DFT-r2SCAN predicts that Na2ScNpS4 (sodium scandium neptunium sulfide) in P2/m, No. 10 has a net magnetization of 0.50 μB/atom.
r2SCAN+rVV10 predicts that Li2PuBr6 (lithium plutonium bromide) in P-31c, No. 163 has a net magnetization of 0.44 μB/atom.
DFT-r2SCAN predicts that TlAc2PuO8 in P2/m has a net magnetization of 0.00 μB/atom.
r2SCAN+U+rVV10 gives KMgMoCl6 (potassium magnesium molybdenum chloride) in P-31c, No. 163 a net magnetization of 0.33 μB/atom.
r2SCAN+U predicts that Na2MgMoO4 (sodium magnesium molybdenum oxide) in P2/m, No. 10 has a net magnetization of 0.00 μB/atom.
r2SCAN+rVV10 gives Sr8Ag2P (strontium silver phosphide) in C2/m, No. 12 a net magnetization of 0.08 μB/atom.
DFT-r2SCAN gives LiHgPuO5 in C2/c a net magnetization of 0.00 μB/atom.
DFT-r2SCAN predicts that Y6IrSi2 (yttrium iridium silicide) in P-62m, No. 189 has a net magnetization of 0.17 μB/atom.
r2SCAN+U+rVV10 gives K3Ti2Cl9 (potassium titanium chloride) in Cmc21, No. 36 a net magnetization of 0.00 μB/atom.
DFT-r2SCAN gives NpBe2Si2 (neptunium beryllium silicide) in P4/nmm, No. 129 a net magnetization of 0.80 μB/atom.
DFT-r2SCAN gives SrPuGe in P4/nmm a net magnetization of 2.00 μB/atom.
r2SCAN+U gives Ba4CoNbO8 (barium cobalt niobium oxide) in Cmmm, No. 65 a net magnetization of 0.00 μB/atom.
DFT-r2SCAN gives Ca3IrO6 (calcium iridium oxide) in P21/c, No. 14 a net magnetization of 0.00 μB/atom.
r2SCAN+U predicts that KNpO3 (potassium neptunium oxide) in Pnma, No. 62 has a net magnetization of 0.40 μB/atom.
DFT-r2SCAN predicts that intermetallic Fe6CoRh5 in Immm, No. 71 has a net magnetization of 2.23 μB/atom.
DFT-r2SCAN predicts that CsPuF3 (cesium plutonium fluoride) in C2/m, No. 12 has a net magnetization of 0.00 μB/atom.
r2SCAN+U predicts that Ni2O(PO4) in I41/amd has a net magnetization of 0.38 μB/atom.
r2SCAN+rVV10 gives Tl3YU2Se6 (thallium yttrium uranium selenide) in C2/m, No. 12 a net magnetization of 0.00 μB/atom.
DFT-r2SCAN gives AmCd3P3 (americium cadmium phosphide) in P63/mmc, No. 194 a net magnetization of 0.00 μB/atom.
DFT-r2SCAN predicts that Li2CaRhF8 (lithium calcium rhodium fluoride) in Cmmm, No. 65 has a net magnetization of 0.00 μB/atom.
r2SCAN+rVV10 predicts that Nb3Cl8 (niobium chloride) in R-3m, No. 166 has a net magnetization of 0.00 μB/atom.
DFT-r2SCAN gives Y3Co3Ru in Cmcm a net magnetization of 0.00 μB/atom.
In experiments on FeSi (phase not stated), the saturation moment per atom is 0.1 μB (5 K, disordered alloy, per Fe atom, magnetisation measurements). DFT-r2SCAN predicts that ε-FeSi has a net magnetization of 0.00 μB/atom.
DFT-r2SCAN gives Hf4FeP in P4/mcc a net magnetization of 0.14 μB/atom.
DFT-r2SCAN gives intermetallic FeCo2Sn3 in Pmma, No. 51 a net magnetization of 0.00 μB/atom.
DFT-r2SCAN gives La6AlSn in P4/mmm a net magnetization of 0.10 μB/atom.
r2SCAN+U predicts that Fr2KMoF6 in Fm-3m has a net magnetization of 0.30 μB/atom.
DFT-r2SCAN gives intermetallic Co3Rh2 in Immm, No. 71 a net magnetization of 1.58 μB/atom.
r2SCAN+U gives RbK2PuBr6 in P21/c a net magnetization of 0.50 μB/atom.
DFT-r2SCAN predicts that VPd6Au5 in Immm has a net magnetization of 0.00 μB/atom.
r2SCAN+rVV10 gives LaEuTe4 in P4mm a net magnetization of 1.09 μB/atom.
r2SCAN+rVV10 predicts that C20H22N2NiO10S2 in P-1, No. 2 has a net magnetization of 0.04 μB/atom.